ordered HgS0.5Se0.5 in P3m1, aluminum incorporated on the mercury sublattice (next to 1 S and 3 Se), 1 in every 16 substituted by SevenNet-l3i5 (machine-learned potential) => substitution energy -1.69 eV